Computed values

| Crystal | Symmetry | Case | Theory | Result |
|---|---|---|---|---|
| SrPd4B | Pnma | - | r²SCAN | electron phonon coupling lambda 0.20; three lowest branches share of lambda 12 %; superconducting temperature 0.00 K; superconducting temperature anisotropic 0.00 K; Sommerfeld coefficient with phonon enhancement 4.4 mJ/(K² mol of formula units); states of both spins at Fermi level 0.26 per eV per atom |
| AgBS2 | I-42d | holes | HSE06 + SOC | Seebeck coefficient at 300 K (doping 1e+18 per cm³) 659 μV/K; Seebeck coefficient at 300 K (doping 1e+19 per cm³) 462 μV/K; Seebeck coefficient at 300 K (doping 1e+20 per cm³) 270 μV/K; Seebeck coefficient at 300 K (doping 1e+21 per cm³) 109 μV/K |